Calculated properties

## tetragonal strontium nickel tungstate
r2SCAN results
bulk elastic modulus: 155 GPa

## YWN2 [P6_3/mmc, no. 194]
r2SCAN results
mass density: 10.74 g cm⁻³
cohesive energy (E_coh): 6.35 eV/atom
DOS(E_F): 0.38 per eV per atom

## Ca3Pt2 [R-3], (10-11) surface
r2SCAN results
surface energy σ: 0.71 J m⁻²

## BaPtZn (10-12) surface [P6_3/mmc, no. 194]
r2SCAN results
surface energy σ: 0.61 J m⁻²